At the DFT (r2SCAN) level, GdIr2Pt3 (P6/mmm) shows a volume of 18 Å³ per atom.